Calculated properties

Compound; Space group; Functional; Remark; Formation energy per atom [eV atom⁻¹]
RhAgRbKF₆; F4̄3m, #216; r2SCAN+D3(BJ); -; -2.26
Sc4IrZn3; P4/mmm; DFT (PBEsol); -; -0.56
Sr2PbO4-type SnCd₂O₄; -; OFR2; -; -1.45
Si₂TeS₃; Cm, #8; DFT-LDA; -; -0.52
HfTiSe4; P21; rVV10; doubtful: it includes the strain energy of another functional's geometry; -1.01
intermetallic NbRh₂; P6₃/mmc, #194; SevenNet-0 (machine-learned potential); -; -0.46
YTiIr2; P4/mmm; DFT (r2SCAN); -; -0.90
lithium aluminum sulfide LiAlS₂; P4̄m2, #115; PBEsol+D3(BJ); -; -1.34
beryllium tin zinc telluride BeSn₂ZnTe₄; C2/m, #12; hybrid DFT (HSE06); doubtful: it includes the strain energy of another functional's geometry; -0.14
rubidium potassium mercury phosphide RbKHgP; P6₃mc, #186; DFT (r2SCAN); -; -0.19
Hf4AuZnN2; P-6m2; DFT (r2SCAN); -; -1.11
V₂CSn MAX phase; -; SOGGA11; -; -0.56